formula, symmetry, theory, remark, result
Ba2ZnUO6, Fm-3m, HSE06, -, theoretical direct gap E_g^dir 3.60 eV
BaLa2CdO5, "I4/mcm, no. 140", r2SCAN, -, theoretical direct gap E_g^dir 3.36 eV
BaCu2Te2, "Pnma, no. 62", HSE06, -, theoretical direct gap E_g^dir 1.29 eV
PbHg2Cl8, "C2/m, no. 12", HSE06+D3, -, theoretical direct gap E_g^dir 2.40 eV; mass per unit volume 4.89 g cm⁻³; energy above the convex hull of competing phases 92 meV per atom
α-potassium tetrabromozincate, -, HSE06, -, theoretical direct gap E_g^dir 4.88 eV
Nd2O2Se (neodymium oxyselenide), "I4/mmm, no. 139", HSE06, 4f levels left out, theoretical direct gap E_g^dir 3.39 eV
K4CdAs2, R-3m, HSE06, -, theoretical direct gap E_g^dir 1.33 eV
Y2O2Se (yttrium oxyselenide), "P-3m1, no. 164", HSE06, -, theoretical direct gap E_g^dir 3.42 eV